First-principles data

- orthorhombic nickel monosilicide [No. 62], self-supporting film (orientation (001), thickness 1.11 nm), 16 atomic layers, both faces Si-terminated and cut 0.59 Å above the next Ni layer, with 5.9 Cl atoms/nm² adsorbed in an ordered layer on the top face, 300 K, current along [010]: PBEsol on rescaled r2SCAN geometries (remark: not checked against measurements) ballistic conductance per width 8.51 G₀/nm, ballistic conductance per cross-sectional area 0.593 ×10¹⁵ S/m², ratio to the bulk's ballistic conductance per area 1.03, ratio to the bulk's conductivity (at the same constant relaxation time) 0.859, ratio to the clean film's ballistic conductance (along the same crystal direction) 1.12